{"formula": "Nb2Ru3Ni3Al4", "sg": "P1", "case": "neutral Nb-on-Ru antisite (site 1 of 3), 36-atom cell", "xc": "PBEsol", "remark": "doubtful: it relaxed to a cell whose proportions differ from the given one's by over 8%", "density of states within about 0.4 eV of the Fermi energy [states/eV per atom]": 0.528}
{"formula": "NiAlP (110)", "sg": "F-43m", "case": "3.8 Å film", "xc": "PBEsol", "density of states within about 0.2 eV of the Fermi energy [states/eV per atom]": 0.300}
{"formula": "NiFe", "case": "thin (110)-oriented layer, about 9 Å thick ({100} on the underlying cubic axes), with Cu for the outermost Fe", "xc": "vdW-DF-cx", "net magnetization [Bohr magnetons per atom]": 1.09}
{"formula": "SrBi2O4", "sg": "R-3m", "case": "Pb_Bi, 1 in 8", "xc": "LDA", "remark": "doubtful: it includes the strain energy of another functional's geometry", "substitution energy E_sub [eV]": 1.24}
{"formula": "KRhSe2", "sg": "R3m", "xc": "HSE06", "calculated lowest direct band-gap energy E_dir [eV]": 1.966}
{"formula": "Ni3Te2Se4", "sg": "C2/m", "xc": "r2SCAN", "formation energy per atom [eV atom⁻¹]": -0.26}
{"formula": "ZnTiNb2O8", "sg": "P2", "case": "neutral Ti interstitial, 24-atom cell, from the pure elements", "xc": "PBEsol", "remark": "doubtful", "E_f [eV]": -0.82}
{"formula": "Mn2Co", "sg": "I41/amd", "xc": "PBEsol+DMFT", "remark": "not the ground state", "maximum long-time d-shell magnetic moment in the paramagnetic phase [Bohr magnetons]": 1.033, "largest unscreened (instantaneous) d-shell local moment [Bohr magnetons]": 2.284, "quasiparticle mass enhancement factor m*/m_b": 1.990}